the reaction SiHBr2* → SiHBr* + Br* on Mo(111) / harmonic transition-state theory on rev-vdW-DF2 (remark: this method missed its lab check on barriers; a reactant or product has no intact minimum; further bonds break past the saddle) / lg(k_fwd/s⁻¹) at 200 °C: 11.5 / lg(k_fwd/s⁻¹) at 300 °C: 11.8 / lg(k_fwd/s⁻¹) at 400 °C: 11.9
the reaction Ru(cymene)(chd)* → Ru(chd)* + cymene* on Ru(10-15), chd: 1,3-cyclohexadiene, cymene: p-cymene / harmonic transition-state theory on RPBE//rev-vdW-DF2 (remark: the barrier may be far too high, as the path may not begin at the reactant's lowest pose) / lg(k_fwd/s⁻¹) at 200 °C: -0.7 / lg(k_fwd/s⁻¹) at 300 °C: 1.6 / lg(k_fwd/s⁻¹) at 400 °C: 3.3 / log10 k_b (s⁻¹ per site, unit coverages) at 300 °C: -5.9 / log₁₀ of the surface reaction probability per collision from the gas phase at 300 °C: 0.0
bond scission of adsorbed NHNH that gives NHN* and H* on rhodium (111) / harmonic transition-state theory on r2SCAN+rVV10//rev-vdW-DF2 (remark: the same calculation in rev-vdW-DF2 missed its lab check on barriers; the slab's lower magnetic state isn't used) / lg(k_fwd/s⁻¹) at 200 °C: 5.5 / lg(k_fwd/s⁻¹) at 300 °C: 6.9 / lg(k_fwd/s⁻¹) at 400 °C: 7.8 / log10 k_b (s⁻¹ per site, unit coverages) at 300 °C: 3.8 / log₁₀ of the surface reaction probability per collision from the gas phase at 300 °C: 0.0
bond scission of adsorbed CCH2CH2CCCH2CHC that gives CCH2CH2CCCHCHC* and H* on iridium (111) / harmonic transition-state theory on r2SCAN+rVV10//rev-vdW-DF2 (remark: the same calculation in rev-vdW-DF2 missed its lab check on barriers) / lg(k_fwd/s⁻¹) at 200 °C: 2.4 / lg(k_fwd/s⁻¹) at 300 °C: 4.3 / lg(k_fwd/s⁻¹) at 400 °C: 5.7 / log10 k_b (s⁻¹ per site, unit coverages) at 300 °C: 3.5